[HSE06 on r2SCAN+rVV10 geometries] freestanding ZrO2 membrane with (100) faces and 6 cation layers, derived from the antipolar orthorhombic Pbca polymorph, orientation given for a 10.1 × 5.3 × 5.1 Å bulk cell, 1×2 slab cell, adsorbate-free (remark: not checked against measurements; the k-mesh can miss a band edge): energy from the valence band maximum to the vacuum level (average of both surfaces) = 8.11 eV, depth of the conduction band minimum below the vacuum level, averaged over both faces = 2.94 eV, calculated electronic band gap (counting any surface states) = 5.17 eV
[r2SCAN+rVV10] polar o-phase (Pca21) Hf0.5Zr0.5O2 (011) film with 8 layers of metal ions and vacuum on both sides, polar axis c, Hf and Zr in alternate planes, with 1 × (O²⁻ added on the positive face and O²⁻ taken off on the negative face) per 37 Å² cell (remark: not checked against measurements; it may have no barrier to the lower form; only metastable; the k-mesh can miss a band edge): ionization potential (IP) on the positive-polarization side = 6.92 eV, ionization energy of the negative polar surface = 5.46 eV, P+ surface electron affinity = 3.20 eV, χ (P⁻ surface) = 1.74 eV, calculated electronic band gap (counting any surface states) = 3.72 eV